Calculated properties

nickel monoaluminide in Pm-3m, cubic, isolated 0.74 nm thick (111) slab, 9 atomic layers thick, Al-terminated top and bottom, top side covered with 7.1 ordered Cl adatoms per nm² / PBEsol on rescaled r2SCAN geometries (remark: this method missed its lab check on elements' work functions) / average work function of the top and bottom surfaces 5.16 eV
gaseous Ni(OH)(acac), name: (acetylacetonato)(hydroxo)nickel / ωB97M-V//ωB97X-D3(BJ) (remark: not checked against measurements; a ground state's spin is unsure; spin-contaminated) / IP_ad 8.49 eV
the reaction Me-amd* + H2O* → HMe-amd* + OH* on Ru(10-15), HMe-amd: N,N'-dimethylacetamidine, Me-amd: N,N'-dimethylacetamidinate / optB88-vdW//rev-vdW-DF2 (remark: not checked against measurements) / reaction energy relative to isolated adsorbed species, without coadsorbate interactions -0.39 eV
gas-phase reaction SiCl(CH3)3 + Si(NH2)3 → Si(CH3)3 + SiCl(NH2)3, second reactant: a molecular model of a K centre, which is a threefold Si with an unpaired electron; surface modeled: silicon nitride / ωB97X-D3(BJ) / r_Si–Cl (new bond in product 2) 2.07 Å / BO_Mayer(Si–Cl) of the new bond in product 2 1.10 / partial atomic charge of silicon in the second product (Hirshfeld method) 0.44 e
Sn-substituted perovskite BaTiO3 (7 Sn on Ti sites per 8 formula units), one quasi-random cell, stress-free, space group Pm-3m, pseudocubic axes a ≤ b ≤ c / PBEsol (remark: the same calculation in r2SCAN+rVV10 missed its lab check; its symmetry isn't settled) / soft-mode wavenumber along a 122 cm^-1 / wavenumber of the soft transverse optical phonon polarised along b 122 cm^-1 / c-axis soft-mode frequency 122 cm^-1 / fractional soft-mode contribution to ε_ion along a 0.23 / fractional soft-mode contribution to ε_ion along b 0.23 / relative contribution of the soft mode to the lattice dielectric constant along c 0.23
ScAl7N8 in Cm, Mo on Sc's site, an ordered alloy / HSE06 / spectral width of the emission at T = 300 K (e⁻ capture, initial q = +2) 0.65 eV
amorphous SiO2 with 4.1 OH/nm², reaction [CH3O3S]* + Ru(EtCp)2 → EtCp* + [CH3O3S]Ru(EtCp) (Ru(EtCp)2 = bis(ethylcyclopentadienyl)ruthenium) at a full inhibitor layer of methanesulfonic acid (bound by MeSO3H + OH* → CH3SO3* + H2O; 3.4 per nm²), A = 1.45 nm², P = 10 Pa / transition-state theory on ωB97M-V//r2SCAN+rVV10 (remark: not checked against measurements; from a constrained structure, not a true saddle; one patch of a glass that a learned potential made; the constraint may raise the top; the slab has a lower form; with estimated vibrations) / log10 of net reaction events per site per second at 150 °C, disregarding competing reactions -39.0 / log10 of net reaction events per site per second at 250 °C, disregarding competing reactions -32.2 / log10 of net reaction events per site per second at 350 °C, disregarding competing reactions -27.6
amorphous 2:3:1 indium-gallium-zinc oxide, Ga atom (neighbours O at 1.81, 1.87 and 1.87 Å; H at 1.60 Å; nearest metal Zn at 3.04 Å; 1.6 Å from the defect) at an O vacancy holding two H (charge +2; as one H on metal and a hydroxyl; the missing O was bonded to 2 In, 1 Ga and 1 Zn; nearest metals Ga at 1.8 Å, In at 2.2 Å, Zn at 2.5 Å, In at 2.5 Å and In at 3.6 Å) / r2SCAN (remark: not checked against measurements; a learned potential made the glass; without the cell's charged background, about 0.2 eV higher per unit of positive charge; with the core hole its sign may differ) / initial-state Ga 1s core-level shift (CLS) from the mean Ga binding energy in the defect-free film 0.39 eV / initial-state Ga 1s core-level shift (CLS) from the same atom's binding energy in the pristine structure 0.56 eV
wurtzite GaN with Mg on 16.7% of the cation sites and Ti on 16.7% of the cation sites, (0001) film at -2% biaxial strain, one quasi-random Ga32Mg8Ti8N48 cell, single domain / r2SCAN+rVV10 (remark: not checked against measurements) / elastic stiffness coefficient c11 (Voigt notation) 328 GPa / elastic stiffness coefficient c12 (Voigt notation) 155 GPa / elastic stiffness coefficient c13 (Voigt notation) 118 GPa / elastic stiffness coefficient c33 (Voigt notation) 337 GPa / elastic stiffness coefficient c44 (Voigt notation) 74 GPa
H* + Ta(C2H5)Br4* → C2H6* + TaBr4* on Al-terminated Al3Ta(110) / harmonic transition-state theory on rev-vdW-DF2 (remark: this method missed its lab check on barriers; a lower minimum lies just before the saddle) / log10 of the forward reaction rate per site in s⁻¹ at unit coverages and 200 °C 10.1 / log10 of the forward reaction rate per site in s⁻¹ at unit coverages and 300 °C 10.6 / log10 of the forward reaction rate per site in s⁻¹ at unit coverages and 400 °C 11.0
bare tungsten(110), 1,3-diisopropylimidazol-2-ylidene adsorbed, A = 1.13 nm², P = 10 Pa / transition-state theory on optB88-vdW//r2SCAN+rVV10 (remark: not checked against measurements) / log10 of the equilibrium site occupancy (fraction of sites) by the intact molecule at 250 °C, neglecting reactions 0.0
short-circuited CoSi2(001)/Hf0.5Zr0.5O2(001)/CoSi2(001) capacitor with a ferroelectric Pca2_1 film and Si-terminated electrodes, monodomain ordered-alloy film 10 cation layers thick, fluorite-type CoSi2 strained into registry with it, atomically sharp interfaces, cubic fluorite taken as zero polarization / TASK on r2SCAN+rVV10 geometries (remark: not checked against measurements; the electrode is strained by up to 5.1%) / normal component of the electric field within the film (negative if directed against the polarisation) 0.0 MV/cm
gas-phase ion-pair formation e⁻ + Hmmp → CH3OCH2C(CH3)OH⁺ + CH3⁻ + e⁻, parent molecule: 1-methoxy-2-methyl-2-propanol / B2GP-PLYP-D3(BJ)//ωB97X-D3(BJ) (remark: not checked against measurements) / thermochemical threshold at 0 K 9.48 eV
zincblende indium phosphide, Au at the In position, [defect] = 1×10²⁰ cm⁻³, q = -2, ignoring scattering from mobile carriers / r2SCAN + T-matrix and Boltzmann transport (remark: this method missed its lab check on dopants that give free carriers; the defect's scattering is probably a little low) / average inverse phonon lifetime due to defects at 0.5 THz 0.068 ns⁻¹ / average inverse phonon lifetime due to defects at 1 THz 16 ns⁻¹ / average inverse phonon lifetime due to defects at 1.5 THz 35 ns⁻¹ / average inverse phonon lifetime due to defects at 2 THz 38 ns⁻¹ / average inverse phonon lifetime due to defects at 3 THz 40 ns⁻¹
H_Te point defect in suspended monolayer 2H-MoTe2 / dielectric-dependent range-separated hybrid r2SCAN (remark: such values missed their lab check) / ε(1+/0) − E_v 0.58 eV / E_c − ε(1+/0) 1.33 eV / Fermi-level position of the +1/0 charge-state transition, with the vacuum level as zero -4.82 eV / ε(0/1-) − E_v 1.25 eV / E_c − ε(0/1-) 0.65 eV / Fermi-level position of the 0/-1 charge-state transition, with the vacuum level as zero -4.15 eV
bare (100) face of TiN, reaction RuCp2 → C10H9Ru* + H* (by C-H scission, with the H going to the surface's N; RuCp2 = bis(cyclopentadienyl)ruthenium) at a full inhibitor layer of ethanol (bound by EtOH → C2H5O* + ½ H2; 6.7 per nm²), less one molecule per cell,, 1.78 nm² surface unit cell / r2SCAN+rVV10 (remark: not checked against measurements) / energy of the adsorbed products relative to the separated reactants 1.50 eV
surface reaction IrF6(ads) + BH2(ads) → IrF5(ads) + BH2F(ads) on Ir(211) / optB88-vdW//rev-vdW-DF2 (remark: this method puts whole depositions too far uphill; a bond is so stretched that an adsorbate may be little more than its pieces) / reaction energy relative to isolated adsorbed species, without coadsorbate interactions -1.54 eV
an adlayer of atomic P on Rh(211), 1.07 nm² cell / rev-vdW-DF2 / average formation energy per adsorbed species at 0.9 per square nanometre, relative to PH3 and H2 in the gas phase -2.93 eV / average formation energy per adsorbed species at 3.7 per square nanometre, relative to PH3 and H2 in the gas phase -2.77 eV / average formation energy per adsorbed species at 5.6 per square nanometre, relative to PH3 and H2 in the gas phase -2.58 eV / average formation energy per adsorbed species at 7.5 per square nanometre, relative to PH3 and H2 in the gas phase -2.35 eV / average formation energy per adsorbed species at 9.4 per square nanometre, relative to PH3 and H2 in the gas phase -2.08 eV / average formation energy per adsorbed species at 11.2 per square nanometre, relative to PH3 and H2 in the gas phase -1.83 eV
TiO2(101) (anatase, clean surface), surface Ti atom (bonded to 5 O, and to Cl of the adsorbate; 0.7 Å below the adsorbate-free surface's top heavy atom; one of 3 alike) beside the adsorbed product of the step MoO2Cl* → MoO2* + Cl* (earlier: MoO2Cl2 dissociates at its bond to Cl), adsorbed at a surface density of 0.86 × 10¹⁴ per cm² / PBEsol ΔSCF on r2SCAN+rVV10 geometries (remark: its lab check passed, but had no case like this; its calibration, in a metal, may not carry over; the product may have lower forms; less sure for a transition metal in a compound) / E_B(Ti 2p3/2) (adsorbate-free surface E_vac = 0, calibrated to one experimental line) 463.05 eV
neutral Co atom interacting with a neutral Cs atom in vacuum, lowest-energy electronic solution found / scalar-relativistic r2SCAN / HOMO eigenvalue at an interatomic distance of 0.3 Å -2.88 eV / HOMO eigenvalue at an interatomic distance of 0.35 Å -5.15 eV / HOMO eigenvalue at an interatomic distance of 0.4 Å -6.65 eV / HOMO eigenvalue at an interatomic distance of 0.45 Å -2.62 eV / HOMO eigenvalue at an interatomic distance of 0.5 Å -2.68 eV / HOMO eigenvalue at an interatomic distance of 0.6 Å -2.27 eV
MnP-type palladium monosilicide in Pnma, orthorhombic, (011)-oriented single crystal, current direction [100], completely diffuse boundary scattering at the surfaces / r2SCAN + a Boltzmann size-effect model (remark: not checked against measurements; its bulk resistivity comes from a calculation that missed its lab check) / line resistivity at 295 K (5 nm CD, aspect ratio 1) 24.7 μΩ cm / line resistivity at 295 K (10 nm CD, aspect ratio 1) 18.6 μΩ cm / line resistivity at 295 K (20 nm CD, aspect ratio 1) 15.4 μΩ cm
neutral H atom interacting with a neutral N atom in vacuum, ΔE = E_pair − ΣE_atom, lowest electronic state identified / scalar-relativistic r2SCAN (remark: not checked against measurements) / energy relative to the separated atoms at R = 0.25 Å 140.1 eV / energy relative to the separated atoms at R = 0.3 Å 94.63 eV / energy relative to the separated atoms at R = 0.35 Å 64.51 eV / energy relative to the separated atoms at R = 0.4 Å 43.97 eV / energy relative to the separated atoms at R = 0.45 Å 29.70 eV / energy relative to the separated atoms at R = 0.5 Å 19.66 eV
zirconium monophosphide in Fm-3m, cubic, after r2SCAN structural relaxation / r2SCAN + Boltzmann transport with a constant mean free path (remark: not checked against measurements) / [ρ(B) − ρ(0)]/ρ(0) (orbital, B ⊥ J, mean of three axes, Bλ = 100 T nm) 0.34 % / [ρ(B) − ρ(0)]/ρ(0) (orbital, B ⊥ J, mean of three axes, Bλ = 1000 T nm) 12 % / longitudinal orbital magnetoresistance Δρ/ρ at Bℓ = 100 T nm, averaged over three axes 0.13 % / longitudinal orbital magnetoresistance Δρ/ρ at Bℓ = 1000 T nm, averaged over three axes 2.9 %
the gas-phase reaction WOCl4 + SiH4 → W(O)HCl3 + SiH3Cl / r2SCAN-D4//PBE0-D3(BJ) (remark: not checked against measurements) / single-step enthalpy barrier at 298 K from separated reactants 82.3 kJ/mol
amorphous HfO2 with 6.7 OH per nm², reaction HfCpCl3 → Hf(C5H5)Cl2* + Cl* (HfCpCl3 = trichloro(cyclopentadienyl)hafnium), 1.19 nm² cell, gas at 10 Pa / transition-state theory on ωB97M-V//r2SCAN+rVV10 (remark: r2SCAN+rVV10 missed its lab check on sticking probabilities; one patch of a glass that a learned potential made; the product can fall back, so it assumes a further step that takes 1 s) / log10 of net reaction events per site per second at 150 °C, disregarding competing reactions -3.8 / log10 of net reaction events per site per second at 250 °C, disregarding competing reactions -3.1 / log10 of net reaction events per site per second at 350 °C, disregarding competing reactions -2.7 / log10 of net reaction events per site per second at 450 °C, disregarding competing reactions -2.4
Si substituting for Al at the Σ7 (321)[-111] symmetric tilt grain boundary in CsCl-type RuAl, one solute atom per 1.00 nm² / RPBE (remark: not checked against measurements) / Rice-Wang ΔW_sep per solute, most favorable free-surface site on either side of the fracture (< 0 embrittling) 0.12 eV
CH3C(CH)OH on Co/Si-terminated CoSi2(110) / RPBE//rev-vdW-DF2 (remark: the same calculation in rev-vdW-DF2 missed its lab check) / reaction energy to form it from the gases CH4, H2O and H2 3.60 eV
amorphous Ga-Zn oxide (Ga:Zn = 2:1), O vacancy (charge +1; the missing O was bonded to 2 Ga and 1 Zn; nearest metals Ga at 1.4 Å, Ga at 1.8 Å, Zn at 2.6 Å, Ga at 3.5 Å and Zn at 3.6 Å) / r2SCAN (remark: not checked against measurements; a learned potential made the glass; this form is never the stable one in HSE06) / square root of the second central moment of the full EPR spectrum due to In, Ga and H hyperfine interactions 52.6 mT / rms width of the whole ESR spectrum from In, Ga and H hyperfine coupling with the dominant nucleus omitted 36.0 mT / unpaired-spin participation ratio relative to the cell size (about 170 atoms) 0.049
amorphous InGaZnO4 of low density (5.53 g/cm³), Ga atom (bonded to 4 O; 3.37 Å from the defect) at an O vacancy (charge 0; the missing O was bonded to 1 In, 2 Ga and 1 Zn; nearest metals Ga at 1.7 Å, Zn at 1.8 Å, In at 2.4 Å, Ga at 2.5 Å and Ga at 3.4 Å) / r2SCAN (remark: such values missed their lab check; a learned potential made the glass; the sign means little, as η is near 1) / gallium-71 quadrupolar coupling C_Q -9.4 MHz / EFG asymmetry parameter η 0.99
a Si vacancy near the interface of pseudomorphic Si0.75Ge0.25 on Si(001), 7.5 Å into the Si from interface 1, at a site bonded to 4 Si / TASK (remark: one site in one model; the same calculation in HSE06 missed its lab check) / effective electron correlation energy, U_eff, of the defect in charge state +1 0.03 eV / effective electron correlation energy, U_eff, of the defect in charge state 0 0.64 eV / effective electron correlation energy, U_eff, of the defect in charge state -1 0.06 eV
Ge(100)-(2×1):H with one H per dimer atom, reaction Ge2H6 → GeH2(GeH3)* + H*, 1.28 nm² surface unit cell / optB88-vdW//r2SCAN+rVV10 (remark: not checked against measurements) / energy of the adsorbed products relative to the separated reactants -0.52 eV
cluster of 3 Ru atoms on the bare monoclinic ZrO2(-111) surface, lowest-energy structure found, unreacted with the surface / r2SCAN+rVV10 (remark: this method missed its lab check; rests on an intact structure that is metastable against reacting with the surface; its magnetic state differs between methods) / cluster binding energy per atom vs. separated adatoms on the surface (positive = bound) 1.07 eV / ΔE for detaching one adatom to infinite separation on the surface 1.65 eV